orthorhombic W3MoSe8 (space group Pmm2, no. 25), neutral O at an interstitial site, calculated in a cell of 24 atoms | DFT-HSE06 | theoretical widest band gap in the vicinity of the Fermi level: 0.776 eV | theoretical E_LUMO − E_HOMO: 0.776 eV
rhombohedral Al3V3N8 (space group R3, no. 146), C dopant on a N site (next to 3 Al), 12.5% C-doped | DFT (LDA) | theoretical widest band gap in the vicinity of the Fermi level: 0.698 eV | theoretical E_LUMO − E_HOMO: 0.000 eV